GaSO3Cl2F [P-1] by r2SCAN+rVV10 -> volume 18.7 Å³ per atom
samarium mercury tungsten oxide SmHgW$_{2}$O$_{8}$ [P-1] by the Bethe-Salpeter equation (on r2SCAN's bands) -> binding energy of the lowest singlet exciton by the Bethe-Salpeter equation 0.863 eV, height of the first bright exciton above the lowest singlet 0.000 meV, separation of the lowest singlet from the first that isn't dark 0.000 meV, total oscillator strength of the first bright exciton 1.56 per nm³, best-polarised oscillator strength of the first bright exciton 4.7 per nm³, height of the lowest singlet exciton above the lowest triplet 692.4 meV
manganese iron phosphide MnFeP$_{4}$ [P2/m] by r2SCAN -> volume 13.0 Å³ per atom
Th3P4-type La$_{3}$S$_{4}$ by isotropic Eliashberg theory in PBEsol -> superconducting temperature by isotropic Eliashberg theory 13.1 K; vs experimental value: superconducting temperature 8.25 K (6.5e+21 carriers per cm³)
FeO [I-4m2] by r2SCAN+U -> density 4.98 g/cm³, energy above competing phases 69 meV/atom; vs experimental value: FeO (cubic, Fm-3m): density 5700 kg/m³ (298 K)
lithium indium silicide LiInSi [P6$_{3}$mc], (10-10) slab by r2SCAN+rVV10 -> work function 3.02 eV
LiCdBSe3 [Cc], (001) surface by r2SCAN+rVV10 -> surface energy 0.33 J/m²
strontium rhodium gallium silicide SrRhGa$_{4}$Si$_{2}$ [P4/mmm] by r2SCAN -> volume 18.6 Å³ per atom
TiO [P63/mmc] by r2SCAN+U -> formation energy -2.52 eV per atom; vs experimental value: TiO (phase not stated): formation enthalpy -519.7 kJ/mol, or -2.693 eV/atom (298 K)
NaLi$_{3}$Cu$_{2}$Sn$_{2}$ intermetallic [I-42d] by r2SCAN, from the optical spectrum -> plasma energy of the free electrons 5.93 eV
Ca$_{3}$AgSn$_{3}$ intermetallic [C2/m] by r2SCAN -> magnetic moment 0.00 μB per atom
thulium lead germanide Tm$_{5}$Pb$_{2}$Ge$_{2}$ [Cmce], (100) slab by r2SCAN -> work function 4.85 eV
Y$_{2}$Sc$_{4}$SiS$_{5}$ [C2/m] by r2SCAN -> bulk modulus 94 GPa
HgGa$_{2}$SiAs$_{4}$ [I-4] by r2SCAN -> density 5.92 g/cm³, energy above competing phases 52 meV/atom, cohesive energy 3.00 eV/atom
iron beryllium silicide FeBe$_{2}$Si$_{3}$ [I4cm], (110) slab, spin-restricted by r2SCAN -> surface energy 1.57 J/m²
VFe$_{2}$Al$_{3}$ intermetallic [P-3m1], (11-20) slab by r2SCAN -> work function 4.40 eV
BaVB2O6 [R-3], temperature: 300 by Boltzmann equation in PET-OMat, on a structure that the potential relaxed and DFT didn't -> share of the lattice thermal conductivity that is tunnelling between modes at 300 K by the Boltzmann equation in a learned potential 19.66 %, share of the heat-carrying phonons' scattering that is by four-phonon collisions at 300 K by the Boltzmann equation in a learned potential 17.1 %, free path beyond which half of the heat is carried at 300 K by the Boltzmann equation in a learned potential 2.6 nm, lattice thermal conductivity along a at 300 K by the Boltzmann equation in a learned potential 2.81 W/(m K), lattice thermal conductivity along b at 300 K by the Boltzmann equation in a learned potential 2.81 W/(m K), lattice thermal conductivity along c at 300 K by the Boltzmann equation in a learned potential 1.45 W/(m K)
Ni7O10 [P2/m] by r2SCAN+U -> volume 10.0 Å³ per atom
zinc zirconium titanium nitride Zn$_{4}$Zr$_{3}$TiN$_{8}$ [P3m1] by r2SCAN -> magnetic moment 0.00 μB per atom
thallium gallium fluoride TlGaF$_{6}$ [R-3] by HSE06 -> complexity factor of the electrons in HSE06 1, electron mass in HSE06, in the lightest direction 0.52 mₑ, electron mass in HSE06, in the heaviest direction 0.61 mₑ, assured complexity factor of the electrons in HSE06 1, assured density-of-states mass of the electrons in HSE06 0.57 mₑ
ScMn3Co8Si4 [Pm-3m] by r2SCAN -> largest atomic moment 3.09 μB, magnetisation 1.04 T, size of the spin polarisation at Fermi level 100 %, lead of parallel spins over the best other order 80 meV per magnetic atom
hafnium tin selenide HfSnSe$_{3}$ [Pnma], temperature: 300 by r2SCAN+rVV10 -> lattice thermal conductivity along c at 300 K by the Boltzmann equation in r2SCAN 0.59 W/(m K)
pre-perovskite PbTiO3 [I4/m] by r2SCAN -> lattice thermal conductivity in its best direction at 300 K by the Boltzmann equation in r2SCAN 3.04 W/(m K)
Th3P4-type Th$_{3}$As$_{4}$ by r2SCAN -> density 9.37 g/cm³, energy above competing phases -115 meV/atom, cohesive energy 5.73 eV/atom
strontium gallium phosphide SrGa$_{2}$P$_{2}$ [P2/m] by r2SCAN -> formation energy -0.80 eV per atom
zinc iron sulfide ZnFe$_{2}$S$_{3}$ [Cmc2$_{1}$] by r2SCAN -> formation energy -0.64 eV per atom
niobium vanadium oxide NbV$_{3}$O$_{10}$ [P4] by r2SCAN+U with the gap of HSE06, with independent particles -> film's extinction coefficient k at 248 nm 1.41, film's refractive index n at 248 nm 2.91
zirconium osmium platinum antimonide Zr$_{2}$OsPtSb$_{2}$ [P-4m2] by r2SCAN -> volume 21.4 Å³ per atom
BaIr$_{2}$Be$_{2}$ intermetallic [Fddd] by r2SCAN -> shear modulus 35 GPa, Young's modulus 95 GPa
rubidium thallium cadmium telluride RbTlCdTe$_{3}$ [Cc] by r2SCAN+rVV10 -> magnetic moment 0.00 μB per atom
radium barium palladium telluride Ra$_{7}$BaPd$_{2}$Te$_{2}$ [P-3m1] by r2SCAN+rVV10 -> magnetic moment 0.00 μB per atom
iron cobalt boride FeCoB [Fmmm] by r2SCAN -> calculated band gap 0.00 eV